Calculated properties

Q: What does HSE06-D3(BJ)//r2SCAN+rVV10 give for the reaction Al* + 3 F* + 2 SiH4(g) → Al vacancy + AlH2F(g) + 2 SiH3F(g) at a top Al atom (originally bonded to 5 F) on a-AlF₃ (lateral cell area of 1.39 nm²) (remark: r2SCAN+rVV10 missed its lab check on which materials etch; one site of one small amorphous model)?
A: The overall reaction energy, normalized per atom removed is 5.04 eV.

Q: What does rev-vdW-DF2//r2SCAN+rVV10 give for the reaction Al* + 3 F* + 3 H2(g) → Al vacancy + AlH3(g) + 3 HF(g) at a top Al atom (originally bonded to 2 O and 2 F) on a-Al₂O₃ with 7.2 F/nm² (lateral cell area of 1.11 nm²) (remark: r2SCAN+rVV10 missed its lab check on which materials etch; one patch of a glass that a learned potential made; the surface is metastable, as it has a lower form)?
A: The overall reaction energy, normalized per atom removed is 7.87 eV.

Task: estimate the RPBE//r2SCAN+rVV10 result for the reaction Hf* + 4 F* + 3 HI(g) → Hf vacancy + HfFI3(g) + 3 HF(g) at a top Hf atom (originally bonded to 6 F) on a-HfF₄ (lateral cell area of 1.39 nm²) (remark: r2SCAN+rVV10 missed its lab check on which materials etch; one site of one small amorphous model).
Answer: overall reaction energy, normalized per atom removed 1.81 eV